Calculated properties

r2SCAN+rVV10, averaged at 300 K predicts that CdCl2 in P42/mnm has a mean hole mass of 1.48 mₑ.
r2SCAN+rVV10 predicts that Ti2CBi in R-3m, no. 166 (remark: the magnetic order is undecided) has a largest atomic moment of 0.10 μB, a magnetisation of 0.05 T, a size of the spin polarisation at Fermi level of 15 % and a lead of parallel spins over the best other order of 1 meV per magnetic atom.
HSE06 gives pyrochlore Sm2Zr2O7 (remark: 4f levels left out) a calculated band gap of 4.84 eV.
r2SCAN gives NbIrSi in F-43m, no. 216 a net magnetic moment of 0.00 μB/atom.
HSE06 gives Y7H2O7F5 in C2/m, no. 12 a calculated least direct gap of 4.82 eV.
r2SCAN gives a neutral missing O atom in ordered CaHf0.5Zr0.5O3 in P2_1/c, no. 14 (O-rich) a formation energy of 7.18 eV.
r2SCAN predicts that AlIr2O6 in Pbcn, no. 60 has a largest atomic moment of 0.33 μB, a magnetisation of 0.11 T, a size of the spin polarisation at Fermi level of 19 % and a lead of parallel spins over the best other order of 10 meV per magnetic atom.
r2SCAN gives GdTa7O19 in P-6c2, no. 188 (remark: the magnetic order is undecided) a net magnetic moment of 0.26 μB/atom.
r2SCAN gives the (0001) facet of ScFeOs2Al2 in P-3m1, no. 164 a work function of 4.49 eV.
r2SCAN+rVV10 gives PbTeO4 in C2/c a shear modulus of 70 GPa and a Young's modulus of 172 GPa.
r2SCAN+U predicts that SrV4O9 in P4/n, no. 85 has a calculated band gap of 2.34 eV.
r2SCAN gives CaSnF6 in Fm-3m a volume of 18.7 Å³/atom.
r2SCAN predicts that Sn4Nb8W5O39 in P4 has a formation energy of -2.47 eV/atom.
r2SCAN+rVV10 predicts that GeTe2 in I-42d has a density of 5.36 g/cm³, an energy above competing phases of 25 meV/atom and a cohesive energy of 3.04 eV/atom.
r2SCAN+rVV10 gives CdZnBeSe3 in C222_1, no. 20 a formation energy of -0.81 eV/atom.
r2SCAN+U+rVV10 gives Cu2Si4O9 in P2_1/c, no. 14 a bulk modulus of 26 GPa.
r2SCAN gives Heusler Co2HfGa a bulk modulus of 164 GPa.
r2SCAN gives Ag15Hg2Al15O32 in Cm, no. 8 a formation energy of -2.04 eV/atom.
r2SCAN predicts that PdSbTe in P2_13, no. 198 has a net magnetic moment of 0.00 μB/atom.
r2SCAN predicts that W5ReSi12 in Cmme, no. 67 has a shear modulus of 193 GPa and a Young's modulus of 454 GPa.
r2SCAN predicts that Ca2Mg2ZrSi3O12 in I41/acd has a bulk modulus of 163 GPa.
r2SCAN+rVV10 predicts that CsTi2Nb4Sb6 in C2/m has a formation energy of -0.41 eV/atom.
r2SCAN gives Zr19Te20 in P6_3/mmc, no. 194 a density of 7.36 g/cm³, an energy above competing phases of 17 meV/atom, a cohesive energy of 4.97 eV/atom and a states at Fermi level of 0.24 per eV per atom.
r2SCAN+rVV10 gives the (010) facet of Mg2CdTe3 in Cmc2_1, no. 36 a semilocal ionisation energy of 5.98 eV and a semilocal electron affinity of 3.67 eV.